| Crystal | Symmetry | System | Method | Remark | Result |
|---|---|---|---|---|---|
| near-interfacial O vacancy in the Al2O3/GaAs(001) heterostructure (Ga-terminated substrate) | - | 0.1 Å into the amorphous Al2O3 from interface 1, the upper cation-terminated (001) face of GaAs against Al2O3 | hybrid DFT (HSE06) | one site in one model; a metastable level; includes a wider rearrangement of the stack; this method missed its lab check | (+1/0) charge transition level above the VBM of GaAs 0.98 eV |
| Rh in place of one Ru atom in the top plane of the Al/Ru-terminated RuAl(110) surface | - | - | BEEF-vdW on rescaled rev-vdW-DF2 geometries | the same calculation in rev-vdW-DF2 missed its lab check on pure metals | substitution energy of Rh for Ru relative to bulk Rh and bulk Ru -1.09 eV; energy of segregation from the corresponding site 4.2 Å deep to this site (negative if favorable) -0.14 eV |
| bare Pt(111) slab | - | surface Pt atom (bonded to 9 Pt, and to C of the adsorbate; 0.2 Å above the adsorbate-free surface's top heavy atom) beside intact adsorbed pyridine, coverage = 0.94/nm2 | RPBE ΔSCF on r2SCAN+rVV10 geometries | its lab check passed, but had no case like this | Pt 4f7/2 core-level binding energy (CLBE, Fermi-level reference, aligned to one measured peak) 71.25 eV; binding energy offset of the platinum 4f7/2 photoemission peak from the substrate's own peak 0.19 eV |
| Rh | Fm-3m, No. 225 | randomly distributed Ge_Rh substitutional defects, 12.0 defects per 100 lattice sites | DFT-PBEsol | - | ρ 12.2 g cm⁻³; volume change relative to the perfect crystal with the same number of lattice sites (uncertainty at least 0.5 percentage points) 0.8 % |
| a 4-atom Sn cluster on Mo(110), with half a layer of O in threefold hollows (2×1) | - | unreacted with the surface | DFT-PBEsol | the same calculation in r2SCAN+rVV10 missed its lab check; a larger cell may hold a lower, longer shape | heaped or upright minus flat-lying energy difference 0.52 eV |
| model 3 of an O vacancy near the interface of SiO2 on polar 4H-SiC faces | - | 0.7 Å into the amorphous SiO2 from interface 1, the Si face, (0001), of 4H-SiC against SiO2, total charge 0, reaction: among the atoms of Si-Si + H2, a step that breaks H-H and forms Si-H and Si-H | r2SCAN+rVV10 | one path at one site in one model; not checked against measurements | initial-state energy, E_IS, with the lone neutral site and H2 in the gas phase as the energy zero -0.11 eV; formation energy of the final state from the neutral site and gas-phase H2 -2.05 eV |
| bare ruthenium (0001) substrate | - | band of the skeletal bend at C bonded to O, two Ru and W (mixed with the Ru-O stretch of O bonded to C and Ru; one mode per cell) at the reacting site after the step W(CO)5* → W(CO)4* + CO* (earlier: W(CO)6 dissociates at its bond to CO), computational cell 1.0 nm² in area | rev-vdW-DF2 | not checked against measurements; the product may have lower forms | per-cell infrared absorption intensity for light polarized normal to the surface 0.2 km/mol |
| amorphous HfO2 surface at a coverage of 6.7 F atoms per nm² | - | C atom (bonded to 3 H and N; one of 8 alike) of intact adsorbed Hf(NMe2)4, coverage = 0.84/nm2 | HSE06 ΔSCF on r2SCAN+rVV10 geometries | its lab check passed, but had no case like this; one small patch, and a learned potential made the glass; the surface is metastable, as it has a lower form | C 1s BE (vs. E_vac of the adsorbate-free surface, one-point calibration to experiment) 291.59 eV |
| indium phosphide InP | - | N_{i} defect | r2SCAN+rVV10 | - | minimum N–P interatomic distance in charge state +2 1.63 Å |
| α-quartz SiO2 | - | Tc_{Si} defect, net spin moment: 1 μB for charge +2, 2 μB for charge +1 | DD-r2SCAN | such values missed their lab check | Franck–Condon relaxation energy in charge state +2 after a vertical transition from charge state +1 1.24 eV; Huang–Rhys factor in charge state +2, starting from the geometry of charge state +1 26; 1D effective phonon energy ħΩ, charge +2, +2/+1 CCD 38 meV; Franck–Condon relaxation energy in charge state +1 after a vertical transition from charge state +2 1.34 eV; Huang–Rhys factor in charge state +1, starting from the geometry of charge state +2 26; 1D effective phonon energy ħΩ, charge +1, +2/+1 CCD 42 meV |
| sphalerite-type AlN with Sr and Sn occupying 8.33% and 8.33% of the cation sublattice, respectively | - | cell and ions relaxed to zero stress, single Al40Sr4Sn4N48 SQS cell | DFT (LDA) | not checked against measurements | energy relative to the wurtzite phase 28.5 meV per formula unit |
| cleavage of Si3H8* into SiH3SiH2SiH2* + H* on a Mo3Si(110) slab terminated by Si and pre-covered by 3.7 PF3 per nm² | - | slab area 1.35 × 10⁻¹⁴ cm² per cell | rev-vdW-DF2 | not checked against measurements; the layer rearranges into a higher form than its reference, and a lower one may exist | surface reaction energy ΔE, each adsorbate in its own cell -0.25 eV |
| the gas-phase protolysis SnCl2 + H2O2 → Sn(OOH)Cl + HCl | - | - | ωB97X-D3(BJ) | - | d(Sn-Cl) for the reacting bond of reactant 1 2.35 Å; Mayer bond index for the Sn-Cl bond that reacts in the first reactant 1.01; q(Sn) (Hirshfeld, reactant 1) 0.49 e; internuclear distance of the reacting H–O bond in the second reactant 0.97 Å; second-reactant Mayer bond order for the H–O bond that undergoes reaction 0.98 |
| a-Ga-Zn-O (cation ratio Ga:Zn = 1:2) | - | O atom (bonded to 3 Zn; 3.21 Å from the defect) at interstitial H (charge -1; as H on metal; nearest metals Zn at 1.6 Å, Ga at 2.9 Å, Zn at 3.0 Å, Zn at 3.2 Å and Ga at 3.4 Å) | LAK on r2SCAN geometries | such values missed their lab check; a learned potential made the glass; usually not the lowest form at this charge | electric quadrupole coupling constant C_Q of the O-17 nucleus 4.44 MHz |
| amorphous Si3N4 with 4.3 NH2 and 4.3 NH per nm² | - | reaction NH2* + H2S → SH* + NH3 (surface group's replacement), simulation box cross-sectional area: 1.16 nm2 | rev-vdW-DF2//r2SCAN+rVV10 | not checked against measurements; its edge-sharing tetrahedra may be unusually reactive; one patch of a glass that a learned potential made | net energy change from isolated reactants to isolated products -0.10 eV |
| the reaction cyclo[CH(SiH2)CHCHCHCH]* → cyclo[CH(SiH)CHCHCHCH]* + H* on Si-terminated HfSi(210) (axes b < c < a) | - | - | rev-vdW-DF2 | this method missed its lab check | forward barrier E_a,fwd, referenced to the adsorbed reactant 0.35 eV |